DFT results

We ran LDA on tetragonal (P42/nmc) HfO2 with Mg on 9.38% of the cation sites and compensating vacancies on 4.69% of the O sites (stress-free, one quasi-random Hf29Mg3O61 cell) (remark: the same calculation in r2SCAN+rVV10 missed its lab check; the tetragonal cell is distorted, and is tetragonal only on average; nearer to cubic than to tetragonal) and found that its mean static dielectric constant at fixed strain is 25.6, its lowest principal clamped static permittivity ε^S is 23.8, its intermediate principal component of the static permittivity tensor (clamped) is 24.3 and its highest principal static relative permittivity at constant strain is 28.6.
When an O atom (bonded to 1 In, 1 Ga and 1 Zn at 1.78 to 2.08 Å) in amorphous In-Ga-Zn oxide (In:Ga:Zn = 1:3:6) (defect-free, quenched sample 2) is calculated with LAK on r²SCAN geometries (remark: such values missed their lab check; a learned potential made the glass), the ¹⁷O NMR quadrupolar coupling parameter C_Q is 4.91 MHz.